First-principles data

## Mg3N2 (P63/mmc)
PET-OMAD-S (machine-learned potential) results
elastic constant C44: 82.95 GPa
Poisson's ratio (Hill average): 0.231
longitudinal speed of sound in a polycrystal: 8.869 km/s
transverse speed of sound in a polycrystal: 5.245 km/s
elastic Debye temperature: 743.5 K

## TiPtAl5 (P4/mmm)
PET-OMAD-S (machine-learned potential) results
elastic constant C44: 54.13 GPa
Poisson's ratio (Hill average): 0.305
longitudinal speed of sound in a polycrystal: 5.747 km/s
transverse speed of sound in a polycrystal: 3.046 km/s
elastic Debye temperature: 400.6 K

## Li₂TlPO₄ (I-42m, #121)
HISS+SOC results
elastic constant C44: -27.12 GPa

## BaMgRh₂N₂ (barium magnesium rhodium nitride) (P4/mmm, #123)
PET-OMAD-S (machine-learned potential) results
elastic constant C44: 18.68 GPa
Poisson's ratio (Hill average): 0.315

## intermetallic HfScCu (P4/mmm, #123)
PET-OMat-S (machine-learned potential) results
elastic constant C44: 49.84 GPa
Poisson's ratio (Hill average): 0.329
longitudinal speed of sound in a polycrystal: 4.001 km/s
transverse speed of sound in a polycrystal: 2.022 km/s
elastic Debye temperature: 253.1 K

## SrPbP (P4/nmm)
MACE-MPA-0 (machine-learned potential) results
elastic constant C44: 9.53 GPa
Poisson's ratio (Hill average): 0.290
longitudinal speed of sound in a polycrystal: 2.967 km/s
transverse speed of sound in a polycrystal: 1.613 km/s
elastic Debye temperature: 170.7 K

## Na₂RbPS₄ (I-42m, #121)
PET-OMat-S (machine-learned potential) results
elastic constant C44: 10.42 GPa
Poisson's ratio (Hill average): 0.297
longitudinal speed of sound in a polycrystal: 3.941 km/s
transverse speed of sound in a polycrystal: 2.117 km/s
elastic Debye temperature: 235.4 K

## Y₂LuGaN (yttrium lutetium gallium nitride) (P4/mmm, #123)
PET-MAD-S 1.6 (machine-learned potential) results
elastic constant C44: 66.24 GPa
Poisson's ratio (Hill average): 0.202
longitudinal speed of sound in a polycrystal: 4.876 km/s
transverse speed of sound in a polycrystal: 2.981 km/s
elastic Debye temperature: 356.2 K

## intermetallic MgPtCuPb (F-43m, #216)
HSE06 hybrid DFT results
elastic constant C44: 37.93 GPa
Poisson's ratio (Hill average): 0.431

## LiPbBi (P4/nmm)
GGA-PBEsol results
elastic constant C44: 13.49 GPa
Poisson's ratio (Hill average): 0.301
longitudinal speed of sound in a polycrystal: 2.657 km/s
transverse speed of sound in a polycrystal: 1.417 km/s
elastic Debye temperature: 158.5 K

## MnSiAl (P42/mmc)
HSE06 hybrid DFT results
remark: doubtful
elastic constant C44: 73.42 GPa
Poisson's ratio (Hill average): 0.133
longitudinal speed of sound in a polycrystal: 4.365 km/s
transverse speed of sound in a polycrystal: 2.840 km/s
elastic Debye temperature: 367.9 K

## NaAsCO (R-3)
SevenNet-0 (machine-learned potential) results
elastic constant C44: 7.97 GPa
Poisson's ratio (Hill average): 0.334
longitudinal speed of sound in a polycrystal: 3.311 km/s
transverse speed of sound in a polycrystal: 1.655 km/s
elastic Debye temperature: 207.1 K